DFT results

Mn3Co3GaGe (P4mm, tetragonal), uniaxial [001] strain of +2% by PW91 -> D(E) averaged from about 0.2 eV below to about 0.2 eV above EF 0.869 states/eV per atom, DOS spin polarization near EF 5.16 %, maximum local spin moment 2.177 Bohr magnetons
TlNaNiF4 (I4mm) by DFT (PBEsol) -> formation enthalpy -1.9 eV/atom
InGa3P2As2 (Amm2, orthorhombic) by PBE+D3(BJ) -> cell volume per atom 23 Å3/atom
Rb2YTe2F (Cmmm, orthorhombic) by DFT (PBEsol) (remark: doubtful) -> electron effective mass m* 0.32 m₀
ScHf2TaO8 (I-4, tetragonal), +3% (001) biaxial strain by HSE06 hybrid DFT -> calculated Eg 5.1 eV
ordered W0.5Mo0.5O3 (Amm2, orthorhombic) by vdW-DF-C09 -> calculated direct band gap 1.132 eV
fluorite-type SiO2 by rev-vdW-DF2 -> relative energy vs. the P3121 polymorph 1117 meV per atom
8H-SiC, uniaxial [1-100] strain of -1% by HSE06@PBE -> calculated direct band gap 3.864 eV; vs observed: unstrained SiC (3C, F-43m): smallest direct gap 6.0 eV (298 K)
antifluorite Be2Si, -1% (001) biaxial strain by RPBE+D3 -> D(E) averaged from about 0.2 eV below to about 0.2 eV above EF 0.134 states/eV per atom, strain energy Es 0.899 meV per atom, average of the two in-plane principal stresses (tension taken as positive) -1.263 GPa
BiNbAs2I2 (Imm2, orthorhombic) by PET-OMAD-S (machine-learned potential) -> min. optical phonon freq. at Γ (imag. as negative) 32.77 cm-1
MnTiO2Br2 (Pmm2, orthorhombic), uniaxial [100] strain of -1% by rev-vdW-DF2 -> cell volume per atom 19 Å3/atom
In2GaP2Sb (I4mm) by PET-MAD-S 1.6 (machine-learned potential) (remark: without LO-TO splitting) -> highest-frequency Γ mode without LO–TO splitting 296 cm-1